Calculated properties

## Cs3PbF5 in Pm
r2SCAN meta-GGA results
net magnetic moment μ: 0.00 μB/atom

## RaPtO3 in Pnma
r2SCAN meta-GGA results
net magnetic moment μ: 0.00 μB/atom

## ordered Sc3Mg0.5Zn0.5N in Fm-3m
r2SCAN meta-GGA results
net magnetic moment μ: 0.00 μB/atom

## AcPd2Al3 in Cmcm
r2SCAN meta-GGA results
net magnetic moment μ: 0.00 μB/atom

## Lu2BiO4I in Cmcm
DFT (PBE) results
net magnetic moment μ: 0.00 μB/atom

## Rb2OsCl6 in I4/mmm
r2SCAN+rVV10 results
net magnetic moment μ: 0.00 μB/atom

## Nb2Ir2BeGa2 in P-4m2
r2SCAN meta-GGA results
net magnetic moment μ: 0.00 μB/atom

## PbLu2O4 in Cmcm
DFT (PBE) results
net magnetic moment μ: 0.00 μB/atom

## N2S6O4 in P1
r2SCAN+D4 results
net magnetic moment μ: 0.00 μB/atom

## Co2GaAl4 in Amm2
r2SCAN meta-GGA results
net magnetic moment μ: 0.00 μB/atom

## Th2MnSi5 in Amm2
r2SCAN meta-GGA results
net magnetic moment μ: 0.00 μB/atom

## Ta4ReNi4Os in P4/mmm
DFT (PBE) results
net magnetic moment μ: 0.00 μB/atom

## Fe4Co3Ge in Im-3m
r2SCAN meta-GGA results
net magnetic moment μ: 2.12 μB/atom

## InPa(BO3)2 in R-3
r2SCAN meta-GGA results
net magnetic moment μ: 0.00 μB/atom

## KBH4 in P42/nmc
r2SCAN meta-GGA results
net magnetic moment μ: 0.00 μB/atom

## Sr2CaCd in P4/mmm
r2SCAN meta-GGA results
net magnetic moment μ: 0.00 μB/atom